Calculated properties

| formula | symmetry | system | functional | result |
|---|---|---|---|---|
| InAl2N3 | I-4m2 | - | B3LYP | calculated band gap 3.45 eV |
| AlBNP | P3m1 | at 4 GPa | GW (G0W0@PBE) | calculated smallest direct gap 2.433 eV |